[CCSD(T)//ωB97X-D3(BJ)] gas-phase reaction e + BCl(OH) → OH⁺ + BCl + 2e (remark: not checked against measurements): thermochemical threshold energy at 0 K = 17.40 eV
[B2GP-PLYP-D3(BJ)//ωB97X-D3(BJ)] the gas-phase ion-pair formation e⁻ + Ti(CF3)(OMe)3 → Ti(OMe)3⁺ + CF3⁻ + e⁻ (remark: not checked against measurements): thermochemical threshold energy at 0 K = 7.47 eV
[r²SCAN-D4//ωB97X-D3(BJ)] gas-phase dissociative ionization e⁻ + SiH(NMe2)3 → Si(NMe2)3⁺ + H + 2 e⁻ (remark: not checked against measurements): thermochemical threshold energy at 0 K = 8.77 eV
[r²SCAN-D4//ωB97X-D3(BJ)] gas-phase dissociative electron attachment e⁻ + CHCl=CHCl → CHCl⁻ + CHCl, parent molecule: (Z)-1,2-dichloroethylene (remark: not checked against measurements; a ground state's spin is unsure): thermochemical threshold energy at 0 K = 5.14 eV
[ωB97M-V//ωB97X-D3(BJ)] gas-phase dissociative electron attachment e⁻ + SiMe2(iBu) → SiMe2⁻ + iBu (remark: not checked against measurements): thermochemical threshold energy at 0 K = 2.13 eV
[PBE0-D3(BJ)//ωB97X-D3(BJ)] the gas-phase ion-pair formation e⁻ + Hf(MeCp)2Me → Hf(MeCp)Me⁺ + MeCp⁻ + e⁻ (remark: not checked against measurements): thermochemical threshold energy at 0 K = 8.90 eV
[PBE0-D3(BJ)//ωB97X-D3(BJ)] Cl⁻ production by DEA to gas-phase CuCl(C2H4) with Cu(C2H4) as the neutral fragment (remark: not checked against measurements): thermochemical threshold energy at 0 K = 1.56 eV
[PBE0-D3(BJ)//ωB97X-D3(BJ)] Br⁻ production by DEA to gas-phase CdBr2 with CdBr as the neutral fragment (remark: not checked against measurements): thermochemical threshold energy at 0 K = 0.13 eV
[r²SCAN-D4//ωB97X-D3(BJ)] F⁻ production by DEA to gas-phase FeF3 with FeF2 as the neutral fragment (remark: not checked against measurements): thermochemical threshold energy at 0 K = 0.65 eV
[ωB97M-V//ωB97X-D3(BJ)] gas-phase electron-impact dissociative ionization CH2FO + e⁻ → O⁺ + CH2F + 2e⁻, parent molecule: fluoromethoxy radical (remark: not checked against measurements; unsure, as CCSD(T) disagrees): thermochemical threshold energy at 0 K = 18.22 eV
[B2GP-PLYP-D3(BJ)//ωB97X-D3(BJ)] gas-phase dissociative electron attachment e⁻ + TiCp2Me → TiCpMe⁻ + Cp (remark: not checked against measurements; a ground state's spin is unsure): thermochemical threshold energy at 0 K = 3.91 eV
[r²SCAN-D4//ωB97X-D3(BJ)] the gas-phase dissociative ionization e⁻ + COF2 → FCO⁺ + F + 2 e⁻ (remark: not checked against measurements): thermochemical threshold energy at 0 K = 14.65 eV
[CCSD(T)//ωB97X-D3(BJ)] gas-phase EI fragmentation pathway Rh(CO)(NH3) + e⁻ → [Rh(NH3)]⁺ + CO + 2e⁻ (remark: not checked against measurements; a large triples correction): thermochemical threshold energy at 0 K = 8.79 eV
[B2GP-PLYP-D3(BJ)//ωB97X-D3(BJ)] gas-phase dissociative ionization e⁻ + Ti(NCO)(OMe)3 → Ti(NCO)(OMe)2⁺ + OCH3 + 2 e⁻ (remark: not checked against measurements): thermochemical threshold energy at 0 K = 11.22 eV
[ωB97M-V//ωB97X-D3(BJ)] gas-phase dissociative ionization e⁻ + BCl(NMe3) → B(NMe3) + Cl⁺ + 2 e⁻ (remark: not checked against measurements): thermochemical threshold energy at 0 K = 17.93 eV
[PBE0-D3(BJ)//ωB97X-D3(BJ)] gas-phase DEA reaction MoCl(NH2) + e⁻ → Mo(NH2)⁻ + Cl (remark: not checked against measurements): thermochemical threshold energy at 0 K = 4.02 eV
[PBE0-D3(BJ)//ωB97X-D3(BJ)] the gas-phase dissociative electron attachment e⁻ + SiCl(OSiH3) → Si(OSiH3)⁻ + Cl (remark: not checked against measurements): thermochemical threshold energy at 0 K = 3.74 eV
[PBE0-D3(BJ)//ωB97X-D3(BJ)] gas-phase dissociative ionization e⁻ + CHCl=CHCl → CHClCCl⁺ + H + 2 e⁻, parent molecule: (Z)-1,2-dichloroethylene: thermochemical threshold energy at 0 K = 13.19 eV
[ωB97M-V//ωB97X-D3(BJ)] gas-phase dissociative ionization e⁻ + W(OMe) → W⁺ + OCH3 + 2 e⁻ (remark: not checked against measurements; a ground state's spin is unsure): thermochemical threshold energy at 0 K = 11.69 eV
[B2GP-PLYP-D3(BJ)//ωB97X-D3(BJ)] gas-phase dissociative ionization e⁻ + HfMe(NMe2) → HfMe + NMe2⁺ + 2 e⁻ (remark: not checked against measurements; the spin-orbit correction may lower a closed shell slightly too much; a ground state's spin is unsure; the ion is taken intact, though it has a lower isomer): thermochemical threshold energy at 0 K = 12.93 eV
[r²SCAN-D4//ωB97X-D3(BJ)] ionizing electron–molecule collision e + Pt(CO) → CO + Pt⁺ + 2e in the gas phase (remark: not checked against measurements; includes a large, rough spin-orbit shift): thermochemical threshold energy at 0 K = 12.52 eV
[B2GP-PLYP-D3(BJ)//ωB97X-D3(BJ)] the gas-phase dissociative ionization e⁻ + H2CS → HCS⁺ + H + 2 e⁻ (remark: not checked against measurements): thermochemical threshold energy at 0 K = 11.38 eV
[CCSD(T)//ωB97X-D3(BJ)] the gas-phase dissociative ionization e⁻ + TiClI → TiI⁺ + Cl + 2 e⁻ (remark: not checked against measurements): thermochemical threshold energy at 0 K = 11.91 eV
[ωB97M-V//ωB97X-D3(BJ)] gas-phase ion-pair formation e⁻ + PH2(SiMe3) → PH2⁻ + SiMe3⁺ + e⁻ (remark: not checked against measurements): thermochemical threshold energy at 0 K = 8.11 eV